Computed values

r²SCAN+rVV10 run on PaSbS4 in C2/m finished: heat of formation = -1.11 eV/atom
r2SCAN run on europium palladium phosphide EuPdP in P63/mmc finished: heat of formation = -1.22 eV/atom